DFT results

hydroxylated (001) surface of anatase TiO2 with 4.7 terminal OH groups per nm², C atom (in C6H15O3Ti; bonded to 3 H and C; one of 4 alike) of the adsorbed product of the step O-Ti(OiPr)3* + H2O → O-Ti(OH)(OiPr)2* + iPrOH (earlier: Ti(OiPr)4 binds at O-H and loses OiPr as iPrOH), coverage 0.78 per nm² by HSE06 ΔSCF on r2SCAN+rVV10 geometries (remark: its lab check passed, but had no case like this; the real surface's full reconstruction is left out; the product may have lower forms) => C 1s BE (vs. E_vac of the adsorbate-free surface, one-point calibration to experiment) 289.99 eV
bare (0001)-oriented ruthenium surface, C atom (bonded to H, 2 C and Ru, and to Ru of the surface; one of 2 alike) of intact adsorbed RuCp2, coverage 0.99 per nm² by PBEsol ΔSCF on r2SCAN+rVV10 geometries (remark: its lab check passed, but had no case like this; partly dissociated, with a bond stretched by over 18%; at best metastable, as a reacted form is lower) => C 1s binding energy (referenced to the Fermi level, calibrated to one measured line) 284.71 eV
β-Si3N4 (0001) facet functionalized with NH2 at 6.0/nm² and NH at 6.0/nm², C atom (in C2H11AlHfN3; bonded to 3 H and Al; C-Al 2.00 Å) of the adsorbed product of the step Hf-N-H* + AlMe3 → Hf-N-AlMe2* + CH4 (earlier: HfCl4 binds at N-H and loses Cl as HCl, then NH3 replaces the grafted group's Cl with NH2, releasing HCl (three times)), coverage 0.67 per nm² by PBEsol ΔSCF on r2SCAN+rVV10 geometries (remark: its lab check passed, but had no case like this; the product may have lower forms) => C 1s BE (vs. E_vac of the adsorbate-free surface, one-point calibration to experiment) 287.16 eV
α-cristobalite SiO2(101) with 4.9 Si-CH3 per nm², C atom (in C4F6; bonded to F and 2 C, and to Si of the surface) of reacted hexafluorobutadiene (turned into C5H3F6 (with CH3 from the slab, on Si)), coverage 0.61 per nm² by PBEsol ΔSCF on r2SCAN+rVV10 geometries (remark: its lab check passed, but had no case like this; other products may be lower) => C 1s BE (vs. E_vac of the adsorbate-free surface, one-point calibration to experiment) 292.33 eV
AlN(10-10) with 1 ML of NH2 on Al and 1 ML of H on N (1 ML = one per top-layer atom of that element), C atom (in C3H9AlNO; bonded to H, O and 2 C) of the adsorbed product of the step N-AlMe(OiPr)* + NH3 → N-Al(NH2)(OiPr)* + CH4 (earlier: AlMe2(OiPr) monomer binds at N-H and loses Me as CH4), coverage 1.08 per nm² by HSE06 ΔSCF on r2SCAN+rVV10 geometries (remark: its lab check passed, but had no case like this; the product may have lower forms) => C 1s BE (vs. E_vac of the adsorbate-free surface, one-point calibration to experiment) 291.00 eV
clean (0001)-oriented α-Al2O3 surface, C atom (bonded to 3 H and C; C-C 1.55 Å; one of 3 alike) of intact adsorbed W(NtBu)2(NMe2)2, coverage 0.73 per nm² by PBEsol ΔSCF on r2SCAN+rVV10 geometries (remark: its lab check passed, but had no case like this) => C 1s BE (vs. E_vac of the adsorbate-free surface, one-point calibration to experiment) 290.73 eV
half-monolayer (2×1) phase of O in triply coordinated sites on Mo(110), C atom (bonded to 2 C and N) of intact adsorbed aniline, coverage 0.89 per nm² by r2SCAN ΔSCF on r2SCAN+rVV10 geometries (remark: its lab check passed, but had no case like this) => C 1s binding energy (referenced to the Fermi level, calibrated to one measured line) 285.61 eV
Si(100)-(2×1), with one H on each dimer atom, C atom (in C2H6Ga; bonded to 3 H and Ga; one of 2 alike) of reacted GaMe3 (split into C2H6Ga (on Si) and CH3 (on Si)), coverage 0.85 per nm² by PBEsol ΔSCF on r2SCAN+rVV10 geometries (remark: its lab check passed, but had no case like this; other products may be lower) => C 1s BE (vs. E_vac of the adsorbate-free surface, one-point calibration to experiment) 288.64 eV
bare non-crystalline InGaZnO4, C atom (bonded to H, O and 2 C) of intact adsorbed AlMe2(OiPr), coverage 0.86 per nm² by r2SCAN ΔSCF on r2SCAN+rVV10 geometries (remark: its lab check passed, but had no case like this; one small patch, and a learned potential made the glass) => C 1s BE (vs. E_vac of the adsorbate-free surface, one-point calibration to experiment) 292.03 eV
bare CoSi2(111) slab whose topmost trilayer is Si–Co–Si, C atom (bonded to O and W, and to Co of the surface) of intact adsorbed W(CO)6, coverage 0.91 per nm² by PBEsol ΔSCF on r2SCAN+rVV10 geometries (remark: its lab check passed, but had no case like this; partly dissociated, with a bond stretched by over 18%; at best metastable, as a reacted form is lower) => C 1s binding energy (referenced to the Fermi level, calibrated to one measured line) 285.42 eV
OH-terminated m-HfO2(-111) (terminal OH: 2.3 nm⁻², bridging OH: 2.3 nm⁻²), C atom (bonded to 2 H and 2 C; C-C 1.53 to 1.54 Å) of intact adsorbed BuPO3H2, coverage 0.76 per nm² by r2SCAN ΔSCF on r2SCAN+rVV10 geometries (remark: its lab check passed, but had no case like this; at best metastable, as a reacted form is lower) => C 1s BE (vs. E_vac of the adsorbate-free surface, one-point calibration to experiment) 290.14 eV
Ir(111), with a quarter layer of O in fcc hollows (2×2), C atom (bonded to H and 2 C, and to Ir of the surface; C-C 1.49 to 1.54 Å, C-surface Ir 2.10 Å) of intact adsorbed pyrrole, coverage 0.98 per nm² by RPBE ΔSCF on r2SCAN+rVV10 geometries (remark: its lab check passed, but had no case like this; a bond of the surface opens) => C 1s binding energy (referenced to the Fermi level, calibrated to one measured line) 283.72 eV
bare (110)-oriented tungsten surface, C atom (bonded to H and 2 C, and to 2 W of the surface; one of 2 alike) of intact adsorbed pyrrole, coverage 0.88 per nm² by PBEsol ΔSCF on r2SCAN+rVV10 geometries (remark: its lab check passed, but had no case like this) => C 1s binding energy (referenced to the Fermi level, calibrated to one measured line) 284.49 eV